Relaxed structures from a DFT study of a free-standing (001) film of 6 cation layers cut from monoclinic (P21/c) ZrO2; 2×1 cell, bare, doped with 2 Ga for Zr and 1 O vacancy per 54 Å² cell

They can include metastable forms, forms that only their symmetry keeps from distorting, and reference structures, such as a clean host or a free molecule. Many lattices were held, and may come from another functional. Learned potentials proposed many of the starting structures, and made any amorphous part.

A film (2 Ga, 47 O and 22 Zr atoms), relaxed in r2SCAN+rVV10:
71
Lattice="10.2594 0 0 0 5.2336 0 0 0 29.3" pbc="T T F"
O 9.311 1.458 7.008
O 6.956 4.315 7.03
O 4.092 4.358 7.067
O 1.136 4.052 7.21
Zr 8.114 0.32 8.028
Zr 5.569 3.37 8.006
Zr 0.165 2.656 8.152
Zr 2.625 4.835 8.287
O 6.762 1.733 8.602
O 1.701 1.45 8.661
O 9.064 3.974 9.144
O 3.974 3.584 9.466
O 3.927 0.917 9.609
O 9.192 1.327 9.687
O 6.438 4.089 9.762
O 1.328 3.813 9.873
Zr 2.69 2.273 10.523
Zr 7.667 2.478 10.492
Zr 10.074 4.981 10.845
Zr 4.888 4.957 10.928
O 1.319 1.036 11.396
O 6.437 1.133 11.352
O 8.521 3.887 11.804
O 3.364 3.825 11.962
O 3.764 1.243 12.225
O 8.878 1.284 12.226
O 0.653 4.108 12.612
O 5.856 4.052 12.603
Zr 7.359 0.197 13.139
Zr 2.206 0.154 13.181
Zr 4.489 2.794 13.55
Zr 9.637 2.782 13.506
O 0.958 1.527 14.023
O 6.054 1.488 14.021
O 8.101 3.908 14.459
O 2.957 3.917 14.559
O 8.463 1.247 14.845
O 3.351 1.267 14.863
O 0.252 3.658 15.274
O 5.378 3.654 15.29
Zr 6.925 2.342 15.808
Zr 1.806 2.376 15.829
Zr 9.19 4.936 16.14
Zr 4.116 4.993 16.189
O 0.469 1.047 16.641
O 5.661 1.034 16.711
O 7.724 3.795 17.091
O 2.56 3.917 17.182
O 8.045 1.204 17.522
O 2.877 1.392 17.535
O 10.177 3.985 17.88
O 5.021 4.106 17.907
Zr 1.378 0.15 18.358
Zr 6.487 0.179 18.539
Zr 8.886 2.692 18.764
Zr 3.636 2.997 18.936
O 10.222 1.16 19.392
O 5.051 1.472 19.384
O 7.518 3.931 19.641
O 2.615 4.602 19.772
O 7.585 1.273 20.232
O 2.501 1.868 20.439
O 4.898 4.013 20.517
O 9.955 3.458 20.575
Ga 3.964 0.467 20.754
Ga 0.719 1.943 21.001
Zr 6.225 2.651 21.208
Zr 8.709 4.934 21.262
O 4.993 1.357 22.016
O 10.062 0.86 22.127
O 7.461 3.817 22.292

A film (2 Ga, 47 O and 22 Zr atoms), relaxed in r2SCAN+rVV10:
71
Lattice="10.2594 0 0 0 5.2336 0 0 0 29.3" pbc="T T F"
O 9.226 1.446 7
O 6.87 4.3 7.027
O 4.008 4.344 7.057
O 1.047 4.044 7.202
Zr 8.032 0.305 8.019
Zr 5.483 3.353 8
Zr 0.082 2.643 8.144
Zr 2.541 4.822 8.275
O 1.624 1.442 8.642
O 6.678 1.716 8.594
O 8.976 3.957 9.14
O 3.887 3.571 9.452
O 3.845 0.902 9.6
O 9.109 1.309 9.678
O 6.35 4.067 9.761
O 1.239 3.795 9.865
Zr 2.605 2.259 10.511
Zr 7.583 2.459 10.485
Zr 9.985 4.963 10.839
Zr 4.803 4.943 10.919
O 6.351 1.12 11.348
O 1.237 1.013 11.373
O 8.427 3.87 11.802
O 3.278 3.812 11.942
O 3.679 1.233 12.217
O 8.791 1.267 12.216
O 0.558 4.098 12.614
O 5.759 4.05 12.611
Zr 7.271 0.186 13.138
Zr 2.122 0.137 13.164
Zr 4.397 2.782 13.543
Zr 9.543 2.764 13.5
O 0.873 1.515 13.996
O 5.969 1.482 14.021
O 2.869 3.905 14.525
O 8.003 3.893 14.462
O 8.382 1.234 14.837
O 3.261 1.253 14.858
O 0.137 3.601 15.29
O 5.28 3.64 15.308
Zr 1.699 2.332 15.82
Zr 6.851 2.347 15.795
Zr 9.111 4.927 16.15
Zr 4.015 4.981 16.174
O 0.43 0.961 16.625
O 5.553 1.06 16.715
O 7.584 3.826 17.102
O 2.482 3.878 17.106
O 7.96 1.239 17.503
O 2.805 1.317 17.554
O 10.022 4.01 17.898
O 4.867 4.169 17.981
Zr 1.313 0.069 18.434
Zr 6.391 0.233 18.505
Zr 8.743 2.728 18.788
Zr 3.504 2.897 18.856
O 10.148 1.217 19.334
O 5.006 1.499 19.464
O 2.042 3.914 19.678
O 7.351 4.005 19.661
O 7.514 1.368 20.232
O 2.43 1.367 20.357
O 9.76 3.449 20.616
O 4.589 4.033 20.629
Ga 4.055 0.546 20.938
Ga 0.679 1.99 20.905
Zr 6.148 2.796 21.218
Zr 8.634 5.031 21.253
O 10.028 0.915 22.075
O 5.045 1.47 22.153
O 7.329 3.971 22.3

A film (2 Ga, 47 O and 22 Zr atoms), relaxed in r2SCAN+rVV10:
71
Lattice="10.2594 0 0 0 5.2336 0 0 0 29.3" pbc="T T F"
O 9.2 1.448 7.002
O 6.839 4.299 7.037
O 3.976 4.34 7.068
O 1.014 4.051 7.214
Zr 8.007 0.305 8.021
Zr 5.453 3.351 8.011
Zr 0.053 2.643 8.151
Zr 2.512 4.824 8.286
O 1.6 1.448 8.647
O 6.654 1.714 8.595
O 8.944 3.953 9.148
O 3.857 3.574 9.466
O 3.818 0.905 9.606
O 9.086 1.306 9.679
O 6.318 4.06 9.773
O 1.207 3.796 9.877
Zr 2.577 2.26 10.519
Zr 7.56 2.458 10.487
Zr 9.954 4.964 10.849
Zr 4.773 4.946 10.928
O 6.326 1.116 11.345
O 1.21 1.011 11.378
O 8.393 3.871 11.81
O 3.241 3.817 11.958
O 3.652 1.24 12.221
O 8.764 1.27 12.214
O 0.52 4.109 12.636
O 5.719 4.064 12.629
Zr 7.242 0.19 13.138
Zr 2.095 0.141 13.171
Zr 9.509 2.763 13.51
Zr 4.359 2.788 13.557
O 0.844 1.519 13.997
O 5.95 1.505 14.007
O 7.967 3.898 14.469
O 2.819 3.906 14.553
O 8.357 1.237 14.83
O 3.232 1.25 14.855
O 0.084 3.565 15.324
O 5.232 3.634 15.326
Zr 1.667 2.317 15.829
Zr 6.819 2.355 15.784
Zr 9.085 4.939 16.154
Zr 3.954 4.974 16.194
O 0.45 0.905 16.617
O 5.514 1.049 16.68
O 7.53 3.849 17.107
O 2.428 3.854 17.161
O 2.788 1.281 17.544
O 7.926 1.268 17.474
O 9.951 4.069 17.919
O 4.803 4.175 18.003
Zr 1.278 0.04 18.482
Zr 6.359 0.246 18.463
Zr 8.657 2.78 18.788
Zr 3.475 2.834 18.863
O 10.165 1.338 19.228
O 5 1.495 19.442
O 1.854 3.65 19.725
O 7.255 4.061 19.67
O 7.503 1.438 20.205
O 2.435 1.188 20.258
O 9.642 3.556 20.574
O 4.494 3.987 20.645
Ga 0.739 2.194 20.736
Ga 4.072 0.527 20.935
Zr 6.139 2.857 21.228
Zr 8.619 5.145 21.243
O 10.07 1.064 21.91
O 5.061 1.468 22.129
O 7.294 4.056 22.298

A film (2 Ga, 47 O and 22 Zr atoms), relaxed in r2SCAN+rVV10:
71
Lattice="10.2594 0 0 0 5.2336 0 0 0 29.3" pbc="T T F"
O 9.226 1.271 7.002
O 6.889 4.135 6.998
O 4.029 4.223 7.049
O 1.084 3.837 7.185
Zr 8.022 0.14 8.022
Zr 5.493 3.201 7.97
Zr 0.081 2.472 8.138
Zr 2.547 4.651 8.269
O 6.666 1.557 8.593
O 1.591 1.243 8.67
O 8.996 3.808 9.113
O 3.892 3.384 9.429
O 3.824 0.725 9.621
O 9.091 1.156 9.689
O 6.362 3.928 9.72
O 1.252 3.629 9.854
Zr 2.6 2.09 10.524
Zr 7.558 2.295 10.487
Zr 10.008 4.803 10.815
Zr 4.805 4.756 10.904
O 6.33 0.951 11.349
O 1.233 0.864 11.409
O 8.462 3.709 11.766
O 3.311 3.612 11.931
O 8.769 1.109 12.228
O 3.676 1.025 12.261
O 5.818 3.811 12.534
O 0.599 3.904 12.572
Zr 7.281 5.225 13.135
Zr 2.107 5.199 13.208
Zr 4.458 2.576 13.511
Zr 9.549 2.614 13.467
O 0.829 1.323 14.027
O 5.999 1.267 14.041
O 8.074 3.753 14.422
O 2.941 3.7 14.491
O 8.446 1.103 14.881
O 3.221 1.038 14.961
O 5.425 3.536 15.183
O 0.235 3.589 15.223
Zr 6.922 2.183 15.828
Zr 1.702 2.284 15.776
Zr 4.146 4.693 16.13
Zr 9.202 4.842 16.182
O 5.477 1.044 16.695
O 0.609 0.938 16.842
O 7.808 3.637 17.005
O 2.817 3.294 17.105
O 7.924 1.154 17.567
O 10.132 3.944 17.939
O 5.015 4.164 17.886
Ga 0.908 0.121 18.548
Zr 6.133 0.45 18.625
Zr 8.69 2.782 18.825
Ga 3.569 3.481 18.966
O 2.633 5.211 19.022
O 4.875 1.916 19.359
O 7.359 4.176 19.531
O 10.069 1.193 19.631
O 7.374 1.559 20.207
O 2.419 2.599 20.174
O 4.784 4.515 20.397
O 9.71 3.685 20.603
Zr 3.561 0.919 20.863
Zr 6.042 3.026 21.079
Zr 8.467 5.209 21.202
Zr 0.66 2.109 21.295
O 1.922 0.698 21.912
O 4.835 1.872 22.065
O 7.188 4.16 22.227
O 9.454 1.252 22.302

A film (2 Ga, 47 O and 22 Zr atoms), relaxed in r2SCAN+rVV10:
71
Lattice="10.2594 0 0 0 5.2336 0 0 0 29.2" pbc="T T F"
O 9.042 1.516 7.012
O 6.691 4.372 7.032
O 3.831 4.437 7.082
O 0.884 4.092 7.212
Zr 7.84 0.381 8.032
Zr 5.301 3.434 8.013
Zr 10.151 2.714 8.158
Zr 2.355 4.891 8.3
O 6.485 1.793 8.61
O 1.406 1.491 8.699
O 8.799 4.04 9.137
O 3.7 3.631 9.473
O 3.643 0.967 9.629
O 8.913 1.39 9.692
O 6.166 4.154 9.766
O 1.062 3.878 9.879
Zr 2.412 2.328 10.542
Zr 7.389 2.535 10.502
Zr 9.809 5.044 10.842
Zr 4.61 5.006 10.941
O 1.027 1.12 11.447
O 6.15 1.198 11.369
O 8.26 3.953 11.787
O 3.098 3.871 11.971
O 3.482 1.282 12.242
O 8.598 1.349 12.225
O 0.401 4.144 12.592
O 5.595 4.093 12.609
Zr 7.092 0.252 13.139
Zr 1.924 0.207 13.205
Zr 9.374 2.843 13.502
Zr 4.234 2.828 13.557
O 0.644 1.537 14.115
O 5.772 1.501 14.061
O 7.859 3.968 14.422
O 2.697 3.955 14.553
O 8.192 1.322 14.844
O 3.06 1.315 14.869
O 0.016 3.78 15.235
O 5.083 3.642 15.316
Zr 1.547 2.489 15.822
Zr 6.645 2.365 15.854
Zr 8.881 5.013 16.126
Zr 3.863 5.042 16.21
O 5.418 1.025 16.778
O 0.134 1.303 16.863
O 7.318 3.998 16.937
O 2.23 4.046 17.144
O 7.854 1.282 17.519
O 2.722 1.372 17.498
O 9.905 4.068 17.797
Ga 1.127 0.088 17.962
O 4.68 4.073 17.965
Ga 3.833 2.528 18.545
Zr 6.404 5.201 18.55
Zr 9.19 2.414 18.714
O 5.308 1.603 19.369
O 7.771 3.795 19.442
O 0.369 0.855 19.516
O 7.871 1.215 20.163
O 2.963 2.297 20.175
O 10.216 3.294 20.444
O 5.467 4.409 20.452
Zr 4.237 0.702 21.044
Zr 6.626 2.784 21.013
Zr 9.017 4.883 21.034
Zr 1.192 1.752 21.182
O 2.482 0.338 21.822
O 10.014 0.86 22.188
O 5.371 1.755 22.173
O 7.826 3.816 22.153

A film (2 Ga, 47 O and 22 Zr atoms), relaxed in r2SCAN+rVV10:
71
Lattice="10.2594 0 0 0 5.2336 0 0 0 29.2" pbc="T T F"
O 9.087 1.447 6.992
O 6.735 4.295 7.028
O 3.878 4.347 7.064
O 0.922 4.03 7.192
Zr 7.894 0.307 8.014
Zr 5.347 3.354 8.006
Zr 10.204 2.641 8.138
Zr 2.403 4.816 8.278
O 6.532 1.708 8.605
O 1.474 1.428 8.654
O 8.843 3.963 9.125
O 3.748 3.558 9.456
O 3.698 0.888 9.615
O 8.965 1.312 9.673
O 6.212 4.065 9.77
O 1.107 3.797 9.854
Zr 2.463 2.251 10.519
Zr 7.436 2.445 10.492
Zr 9.847 4.959 10.826
Zr 4.658 4.927 10.932
O 1.08 1.029 11.395
O 6.189 1.126 11.385
O 8.298 3.859 11.786
O 3.147 3.789 11.949
O 3.533 1.209 12.228
O 8.638 1.247 12.203
O 5.629 4.027 12.622
O 0.443 4.068 12.569
Zr 7.125 0.179 13.149
Zr 1.972 0.127 13.172
Zr 9.42 2.752 13.468
Zr 4.263 2.755 13.559
O 0.707 1.471 14.04
O 5.818 1.43 14.113
O 7.878 3.862 14.43
O 2.743 3.899 14.526
O 8.257 1.239 14.817
O 3.106 1.255 14.851
O 0.026 3.637 15.205
O 5.122 3.614 15.319
Zr 1.537 2.359 15.836
Zr 6.774 2.392 15.811
Zr 8.99 4.941 16.13
Zr 3.853 4.975 16.169
O 0.339 0.94 16.717
O 5.359 1.203 16.895
O 7.298 4.086 16.941
O 2.317 3.935 17.087
O 2.757 1.344 17.464
O 7.882 1.359 17.47
O 9.909 3.856 17.75
Ga 4.242 2.325 18.024
O 4.756 4.09 17.951
Zr 1.189 5.149 18.408
Ga 8.916 2.487 18.562
Zr 6.462 5.197 18.65
O 10.152 1.289 19.341
O 7.82 3.759 19.45
O 5.102 1.638 19.519
O 2.361 0.547 20.001
O 7.62 1.109 20.178
O 0.444 3.896 20.267
O 5.478 4.416 20.532
Zr 1.169 2.072 20.969
Zr 9.074 5.048 20.957
Zr 4.181 0.779 21.129
Zr 6.669 2.822 21.098
O 2.907 2.222 21.836
O 10.168 1.063 22.049
O 8.065 3.808 22.092
O 5.563 1.648 22.208

A film (2 Ga, 47 O and 22 Zr atoms), relaxed in r2SCAN+rVV10:
71
Lattice="10.2594 0 0 0 5.2336 0 0 0 29.4" pbc="T T F"
O 6.436 4.718 7.01
O 8.706 1.813 7.165
O 0.653 4.39 7.201
O 3.592 5.077 7.165
Zr 4.978 3.858 7.949
Zr 7.455 0.716 8.175
Zr 9.854 3.087 8.164
Zr 2.046 0.044 8.361
O 6.089 2.188 8.641
O 1.074 1.84 8.725
O 8.466 4.306 9.19
O 3.367 3.873 9.435
O 5.875 4.64 9.655
O 0.754 4.235 9.824
O 8.393 1.577 9.94
O 3.09 1.143 10.042
Zr 6.915 2.945 10.526
Zr 1.949 2.731 10.646
Zr 9.498 0.02 10.914
Zr 4.343 5.187 11.03
O 5.624 1.636 11.408
O 0.559 1.511 11.492
O 8.382 3.72 11.839
O 3.258 3.631 12.031
O 5.859 4.037 12.277
O 0.69 3.994 12.425
O 8.567 0.941 12.576
O 3.513 0.863 12.791
Zr 4.817 2.447 13.269
Zr 9.897 2.411 13.256
Zr 7.372 4.82 13.537
Zr 2.18 4.776 13.673
O 6.11 1.14 14.118
O 0.909 1.14 14.194
O 8.487 3.345 14.488
O 3.335 3.23 14.588
O 5.903 3.59 14.96
O 0.753 3.618 15.089
O 8.413 0.645 15.156
O 3.041 0.448 15.488
Zr 7.102 1.978 15.934
Zr 1.879 2.053 15.969
Zr 4.453 4.387 16.18
Zr 9.543 4.561 16.2
O 5.61 0.873 16.765
O 0.631 0.824 17.019
O 8.115 3.427 17.042
O 3.099 3.02 17.205
O 8.013 1.024 17.744
O 0.206 3.645 17.944
O 5.337 3.877 17.905
Ga 1.113 5.118 18.644
Zr 6.328 0.25 18.713
Zr 8.914 2.571 18.887
Ga 3.81 3.262 19.035
O 2.854 4.989 19.082
O 5.082 1.718 19.448
O 7.594 3.967 19.591
O 0.01 0.948 19.736
O 7.582 1.35 20.326
O 2.636 2.385 20.251
O 5.011 4.316 20.425
O 9.947 3.479 20.651
Zr 3.77 0.711 20.936
Zr 6.264 2.816 21.155
Zr 8.694 5.005 21.275
Zr 0.874 1.897 21.374
O 2.133 0.476 21.981
O 5.042 1.669 22.138
O 7.407 3.953 22.295
O 9.672 1.046 22.39

A film (2 Ga, 47 O and 22 Zr atoms), relaxed in r2SCAN+rVV10:
71
Lattice="10.2594 0 0 0 5.2336 0 0 0 29.3" pbc="T T F"
O 4.118 4.662 7.005
O 6.966 4.65 6.985
O 9.256 1.654 7.075
O 1.242 4.102 7.136
Zr 5.592 3.676 7.945
Zr 8.013 0.601 8.141
Zr 0.143 2.852 8.142
Zr 2.628 5.021 8.225
O 6.74 2.1 8.662
O 1.532 1.507 8.771
O 9.113 4.251 9.066
O 3.996 3.803 9.407
O 3.879 1.15 9.56
O 6.463 4.532 9.655
O 9.128 1.647 9.831
O 1.378 3.993 9.786
Zr 2.688 2.486 10.509
Zr 7.663 2.919 10.582
Zr 10.198 5.23 10.703
Zr 4.895 0.004 10.868
O 6.332 1.566 11.346
O 1.311 1.295 11.464
O 8.471 4.601 11.584
O 3.429 4.03 11.889
O 3.766 1.427 12.212
O 0.705 4.195 12.439
O 8.673 2.118 12.486
O 5.917 4.288 12.515
Zr 7.375 0.549 12.984
Zr 2.239 0.248 13.142
Ga 10.087 2.878 13.384
Zr 4.566 2.977 13.474
O 0.875 1.458 14.04
O 6.114 1.719 14.148
O 2.924 3.955 14.463
O 8.231 0.013 14.65
O 3.279 1.304 14.836
O 0.089 3.54 15.152
O 5.328 3.801 15.26
Zr 1.636 2.281 15.826
Ga 6.375 2.38 15.916
Zr 3.965 5.011 16.157
Zr 9.088 4.71 16.315
O 0.286 0.971 16.786
O 7.789 3.14 16.814
O 5.497 1.063 16.861
O 2.437 3.831 17.088
O 2.773 1.228 17.411
O 7.991 0.657 17.716
O 4.892 3.962 17.835
O 10.131 3.692 17.953
Zr 1.309 0.02 18.432
Zr 6.265 0.027 18.597
Zr 8.801 2.338 18.717
Zr 3.516 2.771 18.791
O 4.825 1.263 19.513
O 7.335 3.61 19.469
O 9.999 0.724 19.645
O 2.325 4.106 19.739
O 2.208 1.454 19.894
O 7.349 1.004 20.234
O 4.671 3.749 20.528
O 9.723 3.156 20.637
Zr 3.575 0.234 21.075
Zr 6.06 2.404 21.158
Zr 8.45 4.655 21.158
Zr 0.611 1.579 21.355
O 4.96 1.154 22.164
O 7.207 3.602 22.225
O 2.084 0.589 22.294
O 9.495 0.606 22.315

A film (2 Ga, 47 O and 22 Zr atoms), relaxed in r2SCAN+rVV10:
71
Lattice="10.2594 0 0 0 5.2336 0 0 0 29.3" pbc="T T F"
O 6.771 5.036 6.998
O 3.903 0.021 7.087
O 9.072 2.095 7.172
O 1.017 4.538 7.253
Zr 5.327 4.132 7.918
Zr 7.812 1.003 8.17
Zr 2.392 0.248 8.347
Zr 10.186 3.301 8.277
O 6.46 2.491 8.654
O 1.313 1.974 8.919
O 8.859 4.659 9.184
O 3.746 4.185 9.397
O 6.26 4.963 9.642
O 3.594 1.536 9.759
O 8.785 1.936 9.918
O 1.159 4.466 9.913
Zr 7.299 3.272 10.534
Zr 2.413 2.929 10.668
Zr 4.751 0.412 10.917
Zr 9.882 0.367 10.943
O 5.959 2.082 11.481
O 0.962 1.816 11.683
O 8.742 4.069 11.749
O 3.563 4.269 11.907
O 3.592 1.65 12.388
O 6.15 4.527 12.356
O 0.878 4.396 12.475
O 8.743 1.384 12.571
Zr 2.33 0.319 13.338
Ga 7.448 0.278 13.317
Zr 4.958 3.03 13.267
Zr 9.951 2.975 13.267
O 0.768 1.357 14.247
O 6.313 1.499 14.179
O 3.278 3.985 14.346
O 8.423 4.323 14.386
O 3.2 1.196 15.066
O 0.468 3.622 15.166
O 5.592 3.681 15.161
Ga 6.422 2.185 15.945
Zr 1.54 2.056 16.012
Zr 4.082 4.793 16.101
Zr 9.172 4.382 16.282
O 8.021 2.718 16.732
O 5.564 0.843 16.9
O 0.228 0.749 16.99
O 2.621 3.574 17.083
O 2.813 0.931 17.502
O 8.041 0.251 17.668
O 5.084 3.59 17.7
O 0.055 3.333 17.81
Zr 1.461 4.898 18.457
Zr 8.989 1.914 18.622
Zr 6.336 4.888 18.621
Zr 3.691 2.45 18.731
O 7.537 3.226 19.373
O 4.96 0.973 19.504
O 10.141 0.303 19.673
O 2.53 3.77 19.737
O 2.361 1.137 19.943
O 7.492 0.628 20.211
O 4.981 3.564 20.375
O 9.917 2.769 20.53
Zr 6.244 2.095 21.081
Zr 8.653 4.287 21.067
Zr 3.73 5.171 21.073
Zr 0.759 1.21 21.375
O 5.059 0.957 22.136
O 7.415 3.24 22.155
O 2.224 0.19 22.302
O 9.638 0.218 22.302

A film (2 Ga, 47 O and 22 Zr atoms), relaxed in r2SCAN+rVV10:
71
Lattice="10.2594 0 0 0 5.2336 0 0 0 29.2" pbc="T T F"
O 6.862 4.671 7.001
O 9.075 1.889 7.141
O 3.976 4.844 7.135
O 1.184 4.033 7.287
Zr 5.439 3.754 7.946
Zr 7.856 0.727 8.124
Zr 10.175 3.008 8.349
Zr 2.459 5.087 8.374
O 6.442 2.083 8.749
O 9.087 4.611 9.068
O 1.155 1.486 9.16
O 3.781 3.77 9.434
O 3.664 1.139 9.64
O 6.298 4.504 9.664
O 8.847 1.862 9.811
O 1.223 4.165 10.008
Zr 2.489 2.523 10.621
Zr 7.235 2.801 10.701
Zr 10.046 0.38 10.801
Zr 4.686 5.149 10.915
O 6.176 1.262 11.444
O 8.624 4.223 11.676
O 0.841 2.014 11.816
O 3.353 3.877 11.966
O 3.494 1.255 12.175
O 8.56 1.602 12.272
O 5.943 3.9 12.307
O 0.652 4.834 12.702
Zr 7.288 0.208 13.117
Zr 9.796 3.081 13.105
Ga 2.326 0.202 13.263
Zr 4.391 2.799 13.506
O 5.807 1.276 14.054
O 8.149 3.804 14.281
O 3.171 4.248 14.409
O 2.776 1.582 14.588
O 8.331 1.026 14.821
O 0.291 3.319 15.026
O 5.426 3.561 15.152
Zr 6.901 2.203 15.718
Ga 1.629 2.284 15.893
Zr 9.213 4.738 15.991
Zr 4.091 4.902 16.124
O 0.506 0.85 16.478
O 5.635 0.955 16.701
O 2.527 3.6 16.96
O 7.706 3.682 16.958
O 2.975 1.032 17.305
O 8.075 1.042 17.427
O 10.157 3.766 17.758
O 4.986 3.92 17.779
Zr 1.421 5.182 18.244
Zr 6.525 5.194 18.377
Zr 8.926 2.456 18.692
Zr 3.636 2.623 18.66
O 10.144 0.833 19.406
O 4.996 1.104 19.363
O 7.392 3.583 19.504
O 2.41 4.016 19.553
O 2.342 1.353 19.745
O 7.507 0.93 20.08
O 4.628 3.476 20.525
O 9.83 3.191 20.573
Zr 3.685 0.078 20.906
Zr 6.138 2.249 21.063
Zr 0.748 1.537 21.181
Zr 8.459 4.581 21.176
O 5.15 0.876 22.014
O 2.201 0.524 22.121
O 9.612 0.599 22.156
O 7.267 3.447 22.199

A film (2 Ga, 47 O and 22 Zr atoms), relaxed in r2SCAN+rVV10:
71
Lattice="10.2594 0 0 0 5.2336 0 0 0 29.3" pbc="T T F"
O 6.813 4.576 7.002
O 9.106 1.659 7.116
O 3.936 4.613 7.076
O 1.059 4.116 7.243
Zr 5.429 3.621 7.974
Zr 7.868 0.549 8.139
Zr 10.219 2.854 8.231
Zr 2.471 5.007 8.323
O 6.556 2.013 8.695
O 1.38 1.528 8.875
O 8.955 4.264 9.132
O 3.839 3.748 9.471
O 3.742 1.09 9.578
O 6.312 4.439 9.667
O 8.957 1.619 9.811
O 1.195 4.036 9.943
Zr 2.536 2.446 10.526
Zr 7.458 2.795 10.609
Zr 9.969 0.066 10.832
Zr 4.778 5.178 10.917
O 6.321 1.322 11.398
O 1.121 1.394 11.614
O 8.327 4.382 11.674
O 3.194 4.014 11.951
O 3.68 1.402 12.14
O 8.693 1.792 12.395
O 5.757 4.084 12.473
O 0.391 4.423 12.708
Zr 2.137 0.246 13.088
Zr 7.268 0.353 13.144
Ga 9.441 3.145 13.44
Zr 4.354 2.928 13.537
O 5.761 1.418 14.059
O 7.962 3.887 14.377
O 2.54 1.732 14.492
O 3.1 4.354 14.478
O 8.229 1.088 14.904
O 0.064 3.333 15.143
O 5.299 3.577 15.283
Zr 6.782 2.239 15.797
Ga 1.459 2.328 15.907
Zr 9.06 4.79 16.084
Zr 3.986 4.876 16.248
O 0.401 0.856 16.518
O 5.527 0.943 16.752
O 2.386 3.6 17.013
O 7.563 3.72 17.066
O 2.856 1.05 17.344
O 7.953 1.083 17.509
O 10.016 3.811 17.854
O 4.859 3.923 17.902
Zr 1.289 5.21 18.298
Zr 6.412 5.216 18.459
Zr 3.489 2.62 18.73
Zr 8.789 2.5 18.778
O 4.864 1.11 19.432
O 10.021 0.888 19.455
O 7.242 3.605 19.609
O 2.27 4.029 19.604
O 2.211 1.355 19.805
O 7.378 0.947 20.161
O 4.454 3.452 20.635
O 9.685 3.219 20.669
Zr 3.549 0.075 20.975
Zr 5.992 2.254 21.146
Zr 0.612 1.556 21.244
Zr 8.302 4.59 21.281
O 5.031 0.85 22.081
O 2.069 0.544 22.184
O 9.481 0.618 22.222
O 7.117 3.443 22.298

A film (2 Ga, 47 O and 22 Zr atoms), relaxed in r2SCAN+rVV10:
71
Lattice="10.2594 0 0 0 5.2336 0 0 0 29.3" pbc="T T F"
O 6.844 4.795 7.001
O 9.17 1.805 7.228
O 3.935 4.822 7.161
O 1.185 4.099 7.369
Zr 5.452 3.845 7.962
Zr 7.886 0.714 8.215
Zr 10.251 2.962 8.401
Zr 2.488 5.102 8.474
O 6.564 2.234 8.725
O 1.254 1.501 9.21
O 9.031 4.466 9.153
O 3.755 1.261 9.607
O 3.909 3.896 9.577
O 6.369 4.713 9.614
O 8.933 1.811 9.938
O 1.267 4.096 10.056
Zr 7.393 3.044 10.578
Zr 2.595 2.561 10.686
Zr 10.091 0.282 10.917
Zr 4.848 0.178 10.954
O 6.494 1.457 11.473
O 8.526 4.373 11.694
O 1.371 1.361 11.873
O 3.877 1.614 12.13
O 3.383 4.223 12.099
O 6.012 4.126 12.26
O 9.043 1.583 12.553
O 0.559 4.338 12.682
Ga 2.13 0.039 13.022
Zr 7.476 0.364 13.164
Zr 4.714 2.966 13.396
Ga 9.611 3.129 13.392
O 5.897 1.425 14.057
O 8.129 3.871 14.311
O 2.653 0.655 14.691
O 3.115 3.311 14.668
O 8.228 1.041 15.026
O 0.155 3.233 15.155
O 5.527 3.789 15.154
Zr 1.751 2.183 15.795
Zr 6.754 2.179 15.854
Zr 9.091 4.687 16.092
Zr 3.943 4.753 16.094
O 0.372 0.753 16.573
O 5.445 0.912 16.723
O 7.61 3.649 17.078
O 2.414 3.682 17.123
O 2.839 1.098 17.333
O 7.883 1.035 17.561
O 4.888 3.835 17.806
O 10.052 3.721 17.887
Zr 1.278 5.191 18.34
Zr 6.344 5.183 18.451
Zr 8.759 2.462 18.79
Zr 3.504 2.657 18.79
O 4.834 1.092 19.442
O 9.991 0.829 19.496
O 7.231 3.599 19.606
O 2.253 4.021 19.687
O 2.197 1.35 19.815
O 7.347 0.937 20.187
O 4.5 3.492 20.59
O 9.665 3.192 20.678
Zr 3.532 0.093 21.005
Zr 6.005 2.257 21.157
Zr 0.591 1.549 21.261
Zr 8.304 4.595 21.271
O 4.998 0.893 22.105
O 2.06 0.571 22.215
O 9.47 0.605 22.249
O 7.112 3.458 22.299

A film (2 Ga, 47 O and 22 Zr atoms), relaxed in r2SCAN+rVV10:
71
Lattice="10.2594 0 0 0 5.2336 0 0 0 29.4" pbc="T T F"
O 6.728 5.105 7.006
O 3.859 0.07 7.107
O 9.004 2.157 7.201
O 1.023 4.464 7.29
Zr 5.294 4.189 7.928
Zr 7.749 1.06 8.203
Zr 10.115 3.322 8.345
Zr 2.342 0.247 8.366
O 6.407 2.559 8.709
O 1.16 1.888 9.024
O 8.852 4.77 9.17
O 3.697 4.192 9.4
O 6.196 5.012 9.654
O 3.558 1.518 9.771
O 8.736 2.064 9.935
O 1.13 4.482 9.971
Zr 7.231 3.338 10.576
Zr 2.391 2.91 10.665
Zr 9.936 0.544 10.911
Zr 4.629 0.331 10.973
O 5.96 1.964 11.526
O 0.856 2.098 11.713
O 8.633 4.373 11.747
O 3.541 4.078 11.915
O 6.075 4.403 12.26
O 3.453 1.502 12.455
O 8.796 1.633 12.546
O 0.772 4.749 12.612
Zr 4.868 2.954 13.163
Zr 7.524 0.323 13.333
Ga 2.176 0.436 13.402
Zr 10.079 3.097 13.363
O 5.898 1.326 14.112
O 8.348 3.983 14.328
O 1.23 1.712 14.384
O 3.203 4.547 14.436
O 5.467 3.544 15.042
O 8.253 1.172 15.18
O 0.354 3.823 15.315
Zr 6.593 2.077 15.999
Ga 1.171 2.344 16.141
Zr 4.046 4.554 16.213
Zr 9.051 4.788 16.207
O 5.548 0.57 16.822
O 7.638 3.573 16.976
O 0.216 1.064 17.144
O 2.515 3.291 17.058
O 2.903 0.705 17.33
O 7.906 0.808 17.748
O 5.114 3.31 17.653
O 10.136 3.612 17.884
Zr 1.443 4.883 18.397
Zr 6.517 4.724 18.543
Zr 3.659 2.245 18.702
Zr 9.184 2.04 18.796
O 4.973 0.723 19.421
O 7.564 3.124 19.542
O 2.509 3.691 19.604
O 10.144 0.324 19.728
O 2.36 1.045 19.883
O 7.422 0.392 20.315
O 4.853 3.256 20.39
O 9.973 2.763 20.691
Zr 3.733 4.953 20.972
Zr 6.202 1.888 21.101
Zr 8.564 4.169 21.265
Zr 0.766 1.075 21.434
O 5.031 0.704 22.107
O 2.21 5.185 22.209
O 7.329 3.042 22.256
O 9.599 0.185 22.394
